First-principles data

When ordered In0.25Ga0.5Al0.25Sb0.5As0.5 [Cm] is calculated with HSE06, the ΔE_f is -0.33 eV per atom. When Mg1 Pb3 S5 Sn1 [R3m] is calculated with r²SCAN, the ΔE_f is -0.79 eV per atom. When Cd3 Te7 Zn4 [R3m] is calculated with LDA, the ΔE_f is -0.38 eV per atom. When Al2 In3 N1 P4 [Imm2] is calculated with PBEsol+D3(BJ) (remark: doubtful: it includes the strain energy of another functional's geometry), the ΔE_f is -0.28 eV per atom. When Cu1 Ni1 Rh1 Ta1 [I-4m2] is calculated with optB88-vdW, the ΔE_f is -0.35 eV per atom. When Ga1 In1 Te3 [Cmc2_1] is calculated with MACE-MPA-0+D3(BJ) (machine-learned potential), the ΔE_f is -0.25 eV per atom. We ran HSE06 on Pd1 Rh2 Zn3 [P4/mmm] and found that its ΔE_f is -0.63 eV per atom. We ran PET-MAD-S 1.6 (machine-learned potential) on V3SnC2 [P63/mmc] and found that its ΔE_f is -0.49 eV per atom. We ran HSE06 on ordered Ba0.75Sr0.25 [Fm-3m] and found that its ΔE_f is 0.01 eV per atom. When ordered GaP0.2As0.2Sb0.6 [R3m] is calculated with r2SCAN+D4 (remark: doubtful: it includes the strain energy of another functional's geometry), the ΔE_f is -0.25 eV per atom. We ran PBEsol on Mg2SnGeSe6 [R3] and found that its ΔE_f is -0.58 eV per atom. When O1 Pb4 S7 [P1] is calculated with PBEsol, the ΔE_f is -0.35 eV per atom. We ran AM05 on Al1 Ir2 Mn1 Y1 [I-4m2] (remark: not the ground state) and found that its ΔE_f is -0.51 eV per atom. We ran r²SCAN on Ag2 Rh1 Zn4 [I4/mmm] and found that its ΔE_f is -0.15 eV per atom. When CaScAs [P4/nmm] is calculated with HSE06, the ΔE_f is -1.04 eV per atom. When Hg1 N2 W1 [P6_3/mmc] is calculated with PET-OMAD-S (machine-learned potential), the ΔE_f is 0.03 eV per atom.